First-principles data

r²SCAN gives Ba4SrF10 [I4/m] a bulk modulus of 63 GPa. r²SCAN predicts that MgTiPd [P4/nmm] has a volume of 17.1 Å³/atom. r²SCAN gives Ta₂CoAu [P4mm] a states at the Fermi level of 0.38 per eV per atom. r2SCAN+rVV10 predicts that HgV4Te8 [F-43m] has an electrons per atom (filled shells, Hg 5d) of 9.9, a band centre from the Fermi level (filled shells, Hg 5d) of -7.54 eV, an electrons per atom (filled shells, V 3d) of 3.9, a band centre from the Fermi level (filled shells, V 3d) of -1.96 eV, an electrons per atom (filled shells, Te 5s) of 1.8 and a band centre from the Fermi level (filled shells, Te 5s) of -11.48 eV. r²SCAN predicts that Pt8Zn2Ga [C2/m] has a computed band gap of 0.00 eV. r²SCAN predicts that LaIrSi [P6₃/mmc] has an energy of formation of -1.02 eV/atom. r2SCAN+U shifted to the HSE06 gap predicts that Sr₂La₂MgMnO₈ [P4/mmm] has a refractive index at long wavelengths of 2.18, an electronic permittivity of 4.76, a refractive index at 589 nm of 2.34, a birefringence at long wavelengths of 0.048, a birefringence at 589 nm of 0.023 and an onset of direct absorption at 1 per μm of 2.35 eV. r²SCAN predicts that CaMgZnIn [F4̄3m] has a plasma frequency of 6.06 eV, a rms Fermi velocity of 11.1 ×10⁵ m/s and a resistivity times mean free path of 14.9 ×10⁻¹⁶ Ω m². r²SCAN predicts that CaAgBiF₆ [P4₂nm] has a field gradient Vzz (Bi) of 10.8 ×10²¹ V/m², a field gradient's asymmetry (Bi) of 0.63, a quadrupole coupling size (Bi) of 110 MHz and a highest NQR line (Bi) of 17.7 MHz. r²SCAN predicts that ScNi₄Zn [F4̄3m] has an interband ε2 (3 eV) of 10 and an interband ε2 (5 eV) of 8.5. r²SCAN gives La₃Au₄Ga₇ [C2/m] an interband ε2 (0.5 eV) of 89, an interband ε2 (0.75 eV) of 66, an interband ε2 (1 eV) of 50, an interband ε2 (1.25 eV) of 42, an interband ε2 (1.5 eV) of 34 and an interband ε2 (2 eV) of 20. r²SCAN predicts that Hf₂RuGa₃ [P6₃/mmc] has a quadrupole coupling size (Ru) of 52.1 MHz, a highest NQR line (Ru) of 15.6 MHz, a field gradient Vzz (Ga) of -7.42 ×10²¹ V/m², a field gradient's asymmetry (Ga) of 0.21, a quadrupole coupling size (Ga) of 30.7 MHz and a highest NQR line (Ga) of 15.4 MHz.